crystal  system  functional  remark  closest bonding distance of adsorbate O to surface Hf [Å]  closest H···O hydrogen-bonding contact from adsorbate O-H to the acceptor O [Å]  maximum adsorption-induced O–H bond length change [Å]
clean amorphous HfO₂ with adsorbed H₂O  coverage 0.84 per nm², intact  r²SCAN+rVV10  one small patch, and a learned potential made the glass; at best metastable, as a reacted form is lower in r2SCAN+rVV10  2.19  1.52  0.076